KIn2PuCl6 (C2); r2SCAN+U; nearest neighbours (Pu–Cl): 2.72 Å; nearest neighbours (In–Cl): 2.89 Å; nearest neighbours (K–Cl): 3.07 Å
Sb$_4$S$_5$Cl$_2$ (Pnma, #62); r2SCAN+rVV10; nearest neighbours (Sb–S): 2.46 Å; nearest neighbours (Sb–Cl): 2.57 Å
SrNiZn$_2$ (R$\bar{3}$m, #166); DFT-r2SCAN; nearest neighbours (Ni–Zn): 2.46 Å; nearest neighbours (Sr–Zn): 3.13 Å
Y$_2$ZrIr$_3$ (P6$_3$/mmc, #194); DFT-r2SCAN; nearest neighbours (Zr–Ir): 2.70 Å; nearest neighbours (Y–Ir): 3.01 Å
Ti3V2As3 (P63/mcm); DFT-r2SCAN; nearest neighbours (Ti–As): 2.52 Å; nearest neighbours (V–V): 2.52 Å
AmI$_2$·2H$_2$O (C2/c, #15); DFT-r2SCAN; nearest neighbours (O–H): 0.97 Å; nearest neighbours (H–I): 2.56 Å; nearest neighbours (Am–O): 2.71 Å
C$_4$H$_{12}$I$_3$O$_2$S$_2$Tl (C2/c, #15); r2SCAN+rVV10; nearest neighbours (H–C): 1.09 Å; nearest neighbours (O–S): 1.53 Å; nearest neighbours (Tl–O): 2.43 Å; nearest neighbours (Tl–I): 2.75 Å
Ti2IrPd2PtAl2 (P-4m2); DFT-r2SCAN; nearest neighbours (Ti–Ir): 2.66 Å; nearest neighbours (Ti–Pd): 2.66 Å; nearest neighbours (Ir–Al): 2.68 Å; nearest neighbours (Pd–Al): 2.68 Å; nearest neighbours (Pt–Al): 2.68 Å
HfRhSn (P$\bar{6}$2m, #189); DFT-r2SCAN; nearest neighbours (Rh–Sn): 2.67 Å; nearest neighbours (Hf–Rh): 2.88 Å
CaIr2As2 (P3221); DFT-r2SCAN; nearest neighbours (Ir–As): 2.33 Å; nearest neighbours (Ca–As): 3.07 Å
La4PdIn (F-43m); DFT-r2SCAN; nearest neighbours (La–Pd): 3.01 Å; nearest neighbours (In–In): 3.23 Å; nearest neighbours (La–In): 3.50 Å
YNiTe$_2$ (P2/m, #10); r2SCAN+rVV10; nearest neighbours (Ni–Te): 2.50 Å; nearest neighbours (Y–Te): 3.05 Å
C14H12CuN8S2 (C2/c); r2SCAN+rVV10; nearest neighbours (C–H): 1.08 Å; nearest neighbours (C–N): 1.18 Å; nearest neighbours (C–C): 1.39 Å; nearest neighbours (C–S): 1.62 Å; nearest neighbours (Cu–N): 1.94 Å
TiCuSi$_2$ (P4/nmm, #129); DFT-r2SCAN; nearest neighbours (Cu–Si): 2.39 Å; nearest neighbours (Si–Si): 2.53 Å; nearest neighbours (Ti–Si): 2.62 Å
LaY3Al8 (R3m); DFT-r2SCAN; nearest neighbours (Al–Al): 2.77 Å; nearest neighbours (Y–Al): 3.25 Å; nearest neighbours (La–Al): 3.29 Å
Ag$_2$Ga$_{12}$Te$_{19}$ (P1, #1); r2SCAN+rVV10; nearest neighbours (Ga–Te): 2.48 Å; nearest neighbours (Ag–Te): 2.84 Å
La$_2$Mg$_7$ (R$\bar{3}$m, #166); DFT-r2SCAN; nearest neighbours (Mg–Mg): 3.04 Å; nearest neighbours (La–Mg): 3.53 Å
Rb3AgF8 (P63mc); DFT-r2SCAN; nearest neighbours (Ag–F): 1.93 Å; nearest neighbours (Rb–F): 2.60 Å
Rb$_{10}$Au$_4$Se (R$\bar{3}$m, #166); DFT-r2SCAN; nearest neighbours (Rb–Se): 3.46 Å; nearest neighbours (Rb–Au): 3.55 Å
antimony(III) selenide (P2$_1$/c, #14); r2SCAN+rVV10; nearest neighbours (Sb–Se): 2.57 Å
Fr$_2$GeF$_6$ (P$\bar{3}$m1, #164); DFT-r2SCAN; nearest neighbours (Ge–F): 1.81 Å; nearest neighbours (Fr–F): 3.19 Å
Fe$_5$Co$_6$Ga (Immm, #71); DFT-r2SCAN; nearest neighbours (Fe–Co): 2.44 Å; nearest neighbours (Co–Ga): 2.48 Å
HfCoRh2 (P4/mmm); DFT-r2SCAN; nearest neighbours (Co–Rh): 2.71 Å; nearest neighbours (Hf–Rh): 2.71 Å
C$_6$H$_6$Br$_2$ (P3$_2$21, #154); r2SCAN+rVV10; nearest neighbours (C–H): 1.08 Å; nearest neighbours (Br–Br): 2.36 Å